First-principles data

ZrAl3-type Pd3In (space group I4/mmm), (100)-plane biaxial strain: +2% by PET-MAD-S 1.6 (machine-learned potential) → V/N 16.2 Å3/atom
trigonal AlGa3P3Sb (space group P3m1) by DFT (r2SCAN) → V/N 22.3 Å3/atom